Simulation summary

We ran r²SCAN molecular dynamics on one impact of a neutral 15 eV He atom on bare W(100) (incident along the normal, on a line that passes 0.55 Å from W at the top and 1.49 Å from W 1.5 Å below the top, slab at 0 K, depths below the host's highest atom, negative above it) (remark: one trajectory, not a mean) and found that its instantaneous projectile kinetic energy (t = 14.3 fs) is 12.42 eV, its instantaneous projectile kinetic energy (t = 17 fs) is 13.19 eV, its instantaneous projectile kinetic energy (t = 22 fs) is 13.95 eV, its instantaneous projectile kinetic energy (t = 27 fs) is 14.14 eV, its instantaneous projectile kinetic energy (t = 29.5 fs) is 14.18 eV and its instantaneous projectile kinetic energy (t = 34.5 fs) is 14.22 eV.
When one impact of a neutral 15 eV Ar atom on bromine-terminated silicon (100) in the 2×1 reconstruction (one Br at each end of every dimer) (incident along the normal, on a line that passes 0.93 Å from Br 2.1 Å above the top and 0.70 Å from Si at the top, slab at 0 K, depths below the host's highest atom, negative above it) is calculated with r²SCAN molecular dynamics (remark: one trajectory, not a mean), the instantaneous projectile kinetic energy (t = 51 fs) is 5.82 eV, the instantaneous projectile kinetic energy (t = 63.3 fs) is 5.61 eV, the instantaneous projectile kinetic energy (t = 76 fs) is 4.83 eV, the instantaneous projectile kinetic energy (t = 90.4 fs) is 2.91 eV, the instantaneous projectile kinetic energy (t = 123.4 fs) is 3.69 eV and the instantaneous projectile kinetic energy (t = 138.4 fs) is 3.72 eV.
We ran r²SCAN molecular dynamics on one impact of a neutral 15 eV Ar atom on MoS₂ monolayer (incident at 90° to the surface plane, undeflected path 1.44 Å from one S and 1.89 Å from a second, both in the topmost layer, target temperature 0 K, depth increasing inward from the highest host atom) (remark: one trajectory, not a mean) and found that its instantaneous projectile kinetic energy (t = 70.3 fs) is 1.47 eV, its instantaneous projectile kinetic energy (t = 88.2 fs) is 4.42 eV, its instantaneous projectile kinetic energy (t = 101.4 fs) is 5.56 eV, its instantaneous projectile kinetic energy (t = 113.9 fs) is 5.77 eV and its instantaneous projectile kinetic energy (t = 126.2 fs) is 5.78 eV.
We ran r²SCAN molecular dynamics on one impact of a neutral 5 eV H atom on bare m-HfO₂(-111) surface (incident along the normal, aimed at a point 0.1 Å from the highest Hf atom, on a line that passes 1.69 Å from O at the top and 0.10 Å from Hf 0.9 Å below the top, slab at 0 K, depths below the host's highest atom, negative above it) (remark: one trajectory, not a mean) and found that its instantaneous projectile kinetic energy (t = 0.3 fs) is 5.03 eV, its instantaneous projectile kinetic energy (t = 2.3 fs) is 5.08 eV, its instantaneous projectile kinetic energy (t = 4.3 fs) is 5.18 eV, its instantaneous projectile kinetic energy (t = 6.3 fs) is 4.87 eV, its instantaneous projectile kinetic energy (t = 9.2 fs) is 0.06 eV and its instantaneous projectile kinetic energy (t = 10 fs) is 1.21 eV.
When one impact of a neutral 25 eV Ar atom on F- and NH-containing amorphous Si₃N₄ after atomic rearrangement (incident at 90° to the surface plane, undeflected path 0.33 Å from H and 0.78 Å from N, respectively 1.0 and 1.8 Å beneath the highest host atom, depth positive below that atom, target temperature 0 K) is calculated with r²SCAN molecular dynamics (remark: the total energy wasn't well conserved; one trajectory, not a mean; a learned potential made the glass), the instantaneous projectile kinetic energy (t = 37.5 fs) is 5.83 eV, the instantaneous projectile kinetic energy (t = 49.7 fs) is 5.10 eV, the instantaneous projectile kinetic energy (t = 82 fs) is 1.51 eV, the instantaneous projectile kinetic energy (t = 161.3 fs) is 1.40 eV, the instantaneous projectile kinetic energy (t = 227.8 fs) is 1.63 eV and the instantaneous projectile kinetic energy (t = 271.7 fs) is 1.64 eV.
When one impact of a neutral 4 eV Xe atom on bare Pt(111) (incident at 45° from the normal, on a line that passes 0.44 Å from Pt at the top and 1.89 Å from Pt at the top, slab at 0 K, depths below the host's highest atom, negative above it) is calculated with r²SCAN molecular dynamics (remark: one trajectory, not a mean), the instantaneous projectile kinetic energy (t = 167.4 fs) is 2.03 eV, the instantaneous projectile kinetic energy (t = 173.4 fs) is 2.01 eV, the instantaneous projectile kinetic energy (t = 245.4 fs) is 2.60 eV, the instantaneous projectile kinetic energy (t = 281.4 fs) is 2.60 eV, the instantaneous projectile kinetic energy (t = 317.4 fs) is 2.58 eV and the instantaneous projectile kinetic energy (t = 389.4 fs) is 2.52 eV.
We ran r²SCAN molecular dynamics on one impact of a neutral 25 eV Ar atom on clean Cu(111) (θi = 0° from the normal, aim point 0.1 Å off the topmost Cu, impact parameter b = 0.10 Å (top Cu) and 1.36 Å (Cu, 2.1 Å deep), T_slab = 0 K, depth = 0 at the topmost host atom, positive downward) (remark: one trajectory, not a mean) and found that its instantaneous projectile kinetic energy (t = 1.2 fs) is 25.02 eV, its instantaneous projectile kinetic energy (t = 7.1 fs) is 24.96 eV, its instantaneous projectile kinetic energy (t = 13 fs) is 24.77 eV, its instantaneous projectile kinetic energy (t = 19 fs) is 23.52 eV, its instantaneous projectile kinetic energy (t = 25.6 fs) is 10.75 eV and its instantaneous projectile kinetic energy (t = 27.1 fs) is 5.16 eV.
When one impact of a neutral 42 eV Ar atom on C(0001) (graphite) (incident at 90° to the surface plane, undeflected path 0.08 Å from one C and 1.36 Å from a second, both in the topmost layer, target temperature 0 K, depth increasing inward from the highest host atom) is calculated with r²SCAN molecular dynamics (remark: one trajectory, not a mean), the instantaneous projectile kinetic energy (t = 50 fs) is 0.08 eV, the instantaneous projectile kinetic energy (t = 83 fs) is 3.88 eV, the instantaneous projectile kinetic energy (t = 96.4 fs) is 6.18 eV, the instantaneous projectile kinetic energy (t = 107.9 fs) is 6.55 eV, the instantaneous projectile kinetic energy (t = 118.8 fs) is 6.60 eV and the instantaneous projectile kinetic energy (t = 130.6 fs) is 6.59 eV.